DFT results

crystal  symmetry  system  method  remark  net p spin on the atom (in its PAW sphere) [electrons]
Si2N2O  Cmc21  P on Si's site, charge 0, spin 1/2, about C1 symmetry, nucleus: N with 1 P at 1.70 Å and 2 Si at 1.73 to 1.75 Å, 1.7 Å from the atom with the most spin  HSE  this charge is never the stable one  0.020
α-quartz GeO2  -  point defect V_O, charge +1, spin 1/2, about C1 symmetry, nucleus: O with 2 Ge at 1.74 to 1.75 Å, 3.33 Å from the atom with the most spin  HSE  this charge is never the stable one  0.003
low quartz (SiO2)  -  As_Si-N_O, charge -1, spin 1/2, about C1 symmetry, nucleus: O with 1 Si at 1.61 Å and 1 As at 1.80 Å, 1.8 Å from the atom with the most spin  HSE  this charge is never the stable one  0.018
bixbyite In2O3  -  point defect N_O, charge 0, spin 1/2, about C1 symmetry, nucleus: N with 4 In at 2.13 to 2.48 Å, part of the defect and with the most spin  HSE  -  0.524
β-Si3N4  -  point defect P_Si, charge 0, spin 1/2, about C1 symmetry, nucleus: N with 1 P at 1.68 Å and 2 Si at 1.74 to 1.76 Å, 1.68 Å from the atom with the most spin  HSE  this charge is never the stable one  0.025
anatase TiO2  #141  point defect Y_Ti, charge +1, spin 1, about D2d symmetry, nucleus: O with 2 Ti at 2.13 to 2.14 Å and 1 Y at 2.33 Å, with the most spin, mean of 2 alike  HSE  a lower, rearranged state exists  0.709
corundum (Al2O3)  -  C_Al-V_Al, charge -1, spin 1/2, about C1 symmetry, nucleus: O with 3 Al at 1.87 to 1.94 Å, with the most spin  HSE  -  0.643
β-Ga2O3  C2/m  Si on Ga's site next to interstitial O, charge 0, spin 1/2, on the Ga site with 4 O at a mean 1.84 Å, about C1 symmetry, nucleus: O with 3 Ga at 1.84 to 1.93 Å, 2.18 Å from the atom with the most spin  HSE  this charge is never the stable one  0.095
InGaZnO4  #10  Li_Zn-N_O, Ga and Zn ordered in rows, charge +3, spin 1/2, on the O site with 2 Ga and 2 Zn at a mean 1.99 Å, about C1 symmetry, nucleus: O with 1 N at 1.32 Å and 2 In at 2.22 to 2.46 Å, 1.32 Å from the atom with the most spin  HSE  -  0.147
monoclinic HfO2  -  La_Hf-V_O, charge 0, spin 1/2, on the O site with 3 Hf at a mean 2.08 Å, about C1 symmetry, nucleus: O with 3 Hf at 2.08 to 2.13 Å and 1 La at 3.13 Å, 2.13 Å from the atom with the most spin  HSE  -  0.008
HfZrO4  #7  point defect Fe_Hf, polar orthorhombic phase, Hf and Zr in alternate (001) planes, charge 0, spin 3, about C1 symmetry, nucleus: O with 1 Fe at 2.09 Å, 1 Hf at 2.31 Å and 1 Zr at 2.32 Å, 2.09 Å from the atom with the most spin  HSE  a lower, rearranged state exists  0.724
ZnO  -  V_O-V_Zn, charge +2, spin 1, about Cs symmetry, nucleus: O with 4 Zn at 1.95 to 1.98 Å, 3.04 Å from the atom with the most spin, mean of 2 alike, the lower in isotropic coupling's size of 2 such  HSE  -  0.029
monoclinic ZrO2  -  point defect Cu_Zr, charge 0, spin 1/2, about C1 symmetry, nucleus: O with 2 Zr at 2.08 to 2.11 Å and 1 O at 2.38 Å, with the most spin  HSE  -  0.645
rutile SnO2  P42/mnm  interstitial O, charge +1, spin 1/2, about C1 symmetry, nucleus: O with 3 Sn at 2.05 to 2.11 Å, 2.63 Å from the atom with the most spin  HSE  -  0.012